Simulation summary

According to PBEsol, Zn2SSe (P4/mmm) has an elastic constant C33 of 144.4 GPa and an elastic constant C44 of 46.21 GPa.
According to LAK, FePtPdNi (Pmmm) has a magnetic moment of 1.26 μB/atom.
At the MACE-MPA-0 (machine-learned potential) level, SnVGe2 (Pmm2) shows a formation energy of 0.42 eV/atom.
According to SevenNet-0 (machine-learned potential), TiIr3O8 (Cmmm) has a shear modulus (Hill average) of 66.85 GPa and a Young's modulus (Hill average) of 183.9 GPa.
At the PBE level, MgCdZn2O4 (P3m1) (-2.25% biaxial strain in the (0001) plane, other dimensions held) shows a calculated smallest direct gap of 0.451 eV.
According to PBEsol, IrCo2 (P-3m1, no. 164) (remark: not the ground state) has a magnetic moment of 1.11 μB/atom.
According to PBE, ordered Sr0.5Ca0.5TiO3 (Cmcm, no. 63) (-2.25% biaxial strain in the (010) plane) has a calculated band gap of 2.28 eV.
According to PBEsol, a sheet of HfZrSe3Te (+0.5% biaxial strain in its plane) (remark: doubtful) has a density of states within about 0.2 eV of the Fermi level of 0.121 states/eV per atom.
At the SevenNet-l3i5 (machine-learned potential) level, CuBiTe2 (P3m1, no. 156) (remark: without LO-TO splitting) shows a highest zone-center phonon of 176 cm-1.
According to GW (G₀W₀@PBE), ordered InSe0.5S0.5 (P-3m1, no. 164) (-4.5% biaxial strain in the (0001) plane) has a calculated smallest direct gap of 2.063 eV.
According to PBE, PtIn2 (Fm-3m, no. 225) has a bulk modulus of 92 GPa.
At the LDA level, NbS2Cl2 (C2/m) (-2.4% uniaxial strain along [100]) shows a calculated smallest direct gap of 0.998 eV.